LiTc2Rh3 (space group P-6m2) was studied in linear response in PBEsol, where its electron-phonon interaction constant λ equals 0.60. Within r2SCAN meta-GGA, monoclinic Na2PbO3 (space group C2/m, #12) is found to have a magnetization M of 0.00 μB/atom. orthorhombic ScAl2B4 (space group Immm, #71) was studied in DFT (PBEsol), where its heat of formation equals -0.45 eV/atom. cubic CoRhAl2 (space group Fm-3m, #225) was studied in DFT (PBEsol), where its ρ_calc equals 7.30 g/cm3 and its total DOS at the Fermi energy equals 0.31 per eV per atom. Al2SnS4 (space group I422) was studied in HSE06 hybrid DFT, where its theoretical Eg equals 2.34 eV. monoclinic CsPd2Sb2 (space group C2/m, #12) was studied in r2SCAN meta-GGA, where its heat of formation equals -0.57 eV/atom. monoclinic In(TeO3)F (space group P21/c, #14) was studied in r2SCAN+rVV10, where its heat of formation equals -1.77 eV/atom. Within RPBE against the same mixture, tetragonal SrPd2Zn2 (space group I4/mmm, #139) (compare: mixture) is found to have a RPBE energy relative to the mixture of competing phases of 41 meV/atom. orthorhombic AgFeSe2 (space group Pna21, #33) was studied in r2SCANh, where its band gap calculated with the r2SCANh hybrid functional equals 1.40 eV and its r²SCANh direct–fundamental gap difference equals 0.11 eV. In the lab, AgFeSe2 (phase not stated) shows a band gap of 0.3 eV. TlPd3O4 (space group Fm-3m) was studied in HSE06 hybrid DFT, where its theoretical smallest valence-to-conduction band separation at the same k-point equals 2.73 eV. Within Boltzmann equation in PET-MAD, on a structure that the potential relaxed and DFT didn't, hexagonal YAcBr6 (space group P-6, #174) (temperature: 300) is found to have an average phonon thermal conductivity at 300 K from Boltzmann transport with an ML potential of 0.88 W/(m K), a BTE-calculated κ_latt in the direction of easiest heat flow at 300 K (ML interatomic potential) of 1.27 W/(m K), a MLIP-BTE phonon thermal conductivity at 300 K, minimised over all directions of 0.68 W/(m K), a ratio of maximum to minimum directional lattice thermal conductivity at 300 K from the Boltzmann transport equation with a machine learning interatomic potential of 1.88, a mean lattice contribution to the thermal conductivity at 300 K with all elements monoisotopic (Boltzmann equation, machine-learnt potential) of 0.88 W/(m K) and a mode-averaged relative phonon linewidth ⟨Γ/ω⟩ (MLFF + BTE, 300 K) of 4.7 %. Within r2SCAN+rVV10, orthorhombic Cs2Te3 (space group Cmc21, #36) is found to have a heat of formation of -0.92 eV/atom.